Simulation summary

[r²SCAN+rVV10] Hf4Pd4TlInSb2 in I-4, #82 (remark: doubtful: it includes the strain energy of another functional's geometry): heat of formation = -0.68 eV atom⁻¹
[AM05] Sc4Pd5In in P4/mmm, #123: calculated electronic band gap = 0.00 eV